Simulation summary

With r2SCAN+rVV10, we obtain for an O atom (bonded to C, and to Hf of the surface) of intact adsorbed tBuCOOH on surface-hydroxylated m-HfO2(-111) (2.3 OH_t and 2.3 OH_br per nm²) (θ = 0.76 nm⁻²) (remark: at best metastable, as a reacted form is lower) a bond length O-C of 1.25 Å, a bond length O-Hf (to the surface) of 2.21 Å and a height above the adsorbate-free surface's top heavy atom of 0.4 Å.
Experiment gives W (Im-3m) a cohesive energy of 203 kcal/mol (298 K). With RPBE, we obtain for W [Im-3m] a cohesive energy of 7.66 eV/atom.
With DFT-HSE06, we obtain for missing O atom near the interface of amorphous HfO2 with amorphous InGaZnO4 (at a depth of 5.2 Å in amorphous InGaZnO4 from interface 2, with 1 Ga and 2 In nearest neighbors) (remark: one site in one model; one charge is only metastable; the glass itself may hold the carrier; includes a wider rearrangement of the stack; not converged with the cell's size; a lower structure may be missing; this method missed its lab check; includes rebonding) a mass-weighted displacement ΔQ between the charge states (+2/0) of 23.6 amu^½ Å.
Calculations on interstitial Ag in amorphous Ti47N33O20 (starting positions at the largest voids, after relaxation, mean over sites) with DFT-r2SCAN (remark: not checked against measurements; a learned potential made the glass) yield a solution energy (against bulk Ag) of 2.47 eV.
Calculations on an O atom (bonded to 2 In and 1 Ga; 3.21 Å from the defect) at an O vacancy holding one H (charge +1; as H on metal; the missing O was bonded to 1 In, 2 Ga and 1 Zn; nearest metals Ga at 1.8 Å, In at 2.0 Å, Ga at 2.5 Å, Zn at 2.6 Å and Ga at 3.7 Å) in amorphous InGaZnO_x (In/Ga/Zn molar ratio 1/2/1) with DFT-r2SCAN (remark: such values missed their lab check; a learned potential made the glass) yield a quadrupole coupling C_Q of ¹⁷O of 4.30 MHz and a field-gradient asymmetry η of 0.58.
With DFT-r2SCAN, we obtain for a substitutional Zr impurity at the Si site paired with a H interstitial (Zr_Si–H_i) in α-quartz SiO2 [P3_221] (charge -1, atom: Si with 4 O at 1.63 to 1.67 Å and 1 H at 1.74 Å, 1.7 Å from the defect) a Bader charge of Si (ground state) of 3.19 e and a change in the Bader charge of Si (from the perfect crystal) of -0.04 e.
Calculations on an isolated pair of neutral C and In atoms (lowest electronic state found, relative to the separate atoms) with scalar-relativistic CCSD(T) (remark: not checked against measurements) yield an interaction energy (1 Å apart) of 48.43 eV, an interaction energy (1.1 Å apart) of 30.99 eV, an interaction energy (1.2 Å apart) of 19.59 eV, an interaction energy (1.3 Å apart) of 11.99 eV, an interaction energy (1.4 Å apart) of 6.857 eV and an interaction energy (1.5 Å apart) of 3.460 eV.
With DFT-r2SCAN, we obtain for an oxygen–titanium divacancy (VO–VTi) in tetragonal SrTiO3 (charge -2, on the O site with 2 Ti at 1.96 Å and 4 Sr at 2.67 to 2.85 Å) (remark: such values missed their lab check, which had only other elements) an initial-state Ti 2p binding-energy shift from the perfect crystal (one atom 3.9 Å from the defect's centre) of -0.62 eV, an initial-state Ti 2p binding-energy shift from the perfect crystal (mean over 3 atoms 4.0 Å from the defect's centre) of -0.64 eV and an initial-state Ti 2p binding-energy shift from the perfect crystal (one atom 4.9 Å from the defect's centre) of -0.57 eV.
With DFT-HSE06, we obtain for a near-interface N dangling bond back-bonded to two Si for Si3N4 on Si(001) (3.3 Å into the amorphous Si3N4 from interface 1, total charge 0, reaction: N• + H2 → N-H + H) (remark: one path at one site in one model; the bonds that change differ from those named; an end point may not be fully relaxed; more than one step, with one saddle converged; not checked against measurements) an energy of the transition state relative to the neutral dangling bond alone and H2 in the gas of 0.54 eV.
With DD-PBE0 on r2SCAN geometries, we obtain for an excess Ga atom dissolved in methylated organosilicate (SiCOH), one –CH3 per Si (charge q = +1, EF − E_VBM = Eg/2, mean of the per-cell minimum-energy sites) (remark: not checked against measurements; the glass is a bond-switching model) a solution energy (against a free Ga atom) of -1.43 eV.
With HSE06 on r2SCAN geometries, we obtain for N dopant on the C lattice site at the Shockley partial with 30° between its line and Burgers vector in C [Fd-3m] (Burgers vector 1/6⟨112⟩, line along ⟨110⟩, glide plane (111), core structure: glide set, with its core atoms paired along the line, one defect per 10.1 Å of line) (remark: not checked against measurements) a most stable charge state (at the core, Fermi level at mid-gap) of 0.00 e, a most stable charge state (in the bulk, Fermi level at mid-gap) of 1 e, a transition level above the bulk valence band (+1/0, at the core) of 1.04 eV, a transition level above the bulk valence band (0/-1, at the core) of 3.41 eV, a transition level above the bulk valence band (+1/0, in the bulk) of 3.43 eV and a transition level above the bulk valence band (0/-1, in the bulk) of 4.57 eV.
Calculations on monolayer NbOBr2 (NbOI2 type) (at -2% strain along the metal-oxygen chain axis with the other axis held, relaxed from a polar start) with r2SCAN+rVV10 (remark: not checked against measurements; it has no polar well) yield a Nb-O distance (Nb with 6 neighbors) of 1.90 Å, a shortest Nb-Br distance (Nb with 6 neighbors) of 2.59 Å and a longest Nb-Br distance (Nb with 6 neighbors) of 2.69 Å.
Calculations on fluorinated m-ZrO2(-111) (18.0 F/nm²) with adsorbed N2 (molecular adsorbate, areal density 0.75 nm⁻²) with r2SCAN+rVV10 (remark: the surface is metastable, as it has a lower form) yield a net Bader charge on the adsorbate of 0.02 e and a vacuum level shift on adsorption of -0.15 eV.
Calculations on Cu cluster with 2 atoms on Mo(110) (minimum-energy configuration found, non-reacted with the surface) with r2SCAN+rVV10 (remark: this method missed its lab check) yield a binding energy per atom against isolated adatoms (positive if bound) of 0.14 eV, an energy to detach one atom as an isolated adatom of 0.27 eV, an energy per atom relative to the bulk metal of 0.25 eV and a binding energy per atom against free atoms (positive if bound) of 3.89 eV.
With DFT-r2SCAN, we obtain for an O atom (bonded to 2 In and 1 Ga; 3.85 Å from the defect) at interstitial H (charge +1; as a hydroxyl; nearest metals Ga at 2.7 Å, In at 2.8 Å, In at 2.8 Å, In at 2.8 Å and Zn at 2.9 Å) in amorphous InGaZnO_x (In/Ga/Zn molar ratio 3/1/2) (remark: such values missed their lab check; a learned potential made the glass; includes a lasting rearrangement of the glass) a quadrupole coupling C_Q of ¹⁷O of 3.83 MHz and a field-gradient asymmetry η of 0.87.
Calculations on Al(CH3CH(CH2)CH3)3 adsorbed on Al/Ni-terminated NiAl(110) precovered with 7.3 CO per nm² (surface cell area 1.64 nm²) with rev-vdW-DF2 (remark: this method missed its lab check on clean surfaces; it may split as it lands) yield an adsorption energy (negative if bound) of -0.67 eV.